crystal, space group, case, theory, remark, result
magnesium indium selenide, R-3m, -, r2SCAN+rVV10, -, rms thermal displacement of Mg atoms parallel to c at 298 K 0.142 Å; rms vibrational amplitude of magnesium in a direction perpendicular to c at 298 K 0.130 Å; rms thermal displacement of In atoms parallel to c at 298 K 0.121 Å; rms vibrational amplitude of indium in a direction perpendicular to c at 298 K 0.116 Å; rms thermal displacement of Se atoms parallel to c at 298 K 0.116 Å; rms vibrational amplitude of selenium in a direction perpendicular to c at 298 K 0.116 Å
Mg4SnGe, R-3m, holes, r2SCAN with spin–orbit coupling, "The undoped crystal's own electrons and holes change the coefficient by 10 μV/K or more up to 10¹⁹ per cm³ at 300 K, up to 10¹⁹ at 600 K and up to 10²⁰ at 900 K, and the second set's often at heavier doping and lower temperature too. Those values, of which some even have their sign reversed, hang on the gap, and on giving electrons and holes the same relaxation time. r2SCAN usually makes a gap too narrow. HSE06 gives these bands a gap of 0.13 eV", "S (600 K, doping 1e+18 cm⁻³) -51 μV/K; S (600 K, doping 1e+19 cm⁻³) 28 μV/K; S (600 K, doping 1e+20 cm⁻³) 156 μV/K; S (600 K, doping 1e+21 cm⁻³) 65 μV/K"
V2O3F, Imma, -, r2SCAN+U and HSE06, -, ion-clamped dielectric constant 5.56; ε0 − ε∞ 10.1; real part of the refractive index 2.36; birefringence δ 0.172; below-gap reflectance 0.164; electronic polarizability 9.08 Å³ per formula unit
CdI2-type titanium(II) chloride, -, -, r2SCAN+U+rVV10, without LO-TO splitting, highest-frequency Γ mode without LO–TO splitting 283 1/cm
Mg2Ge2As3P, C2, -, DFT (r2SCAN), signs depend on the cell's orientation, electro-optic coefficient r61 3.08 pm/V; electro-optic coefficient r43 -2.99 pm/V; electro-optic coefficient r32 -2.93 pm/V; electro-optic coefficient r12 2.91 pm/V; electro-optic coefficient r41 -2.60 pm/V; electro-optic coefficient r63 -2.42 pm/V
CaCu2O4, I4_1/amd, -, DFT (r2SCAN), has imaginary modes, most negative phonon frequency -63 1/cm; highest phonon frequency ω_max 719 1/cm; highest LO phonon frequency at Γ 719 1/cm
SrPdPt2O6, Cmmm, -, r2SCAN with spin–orbit coupling, "The undoped crystal's own electrons and holes change the coefficient by 10 μV/K or more up to 10¹⁸ per cm³ at 300 K, up to 10²⁰ at 600 K and up to 10²⁰ at 900 K, and the second set's often at heavier doping and lower temperature too. Those values hang on the gap, and on giving electrons and holes the same relaxation time. r2SCAN usually makes a gap too narrow. HSE06 gives these bands a gap of 1.67 eV", undoped a-axis Seebeck coefficient at 300 K 177 μV/K; undoped a-axis Seebeck coefficient at 600 K 132 μV/K; undoped a-axis Seebeck coefficient at 900 K 144 μV/K; intrinsic b-axis thermopower at 300 K -395 μV/K; intrinsic b-axis thermopower at 600 K -259 μV/K; intrinsic b-axis thermopower at 900 K -224 μV/K
MgS2, Pa-3, at 600 K, DFT (r2SCAN), -, median heat-carrier MFP 15 nm; median speed of heat-carrying phonons 3.3 km s⁻¹; median lifetime of the phonons responsible for heat conduction 4.4 ps